- orthorhombic LiHS (lithium bisulfide) (Pmc2₁), under uniaxial strain of -3% in the [010] direction: MACE-MPA-0 (machine-learned potential) energy relative to the unstrained cell 1.646 meV/atom, uniaxial stress, positive in tension -1.125 GPa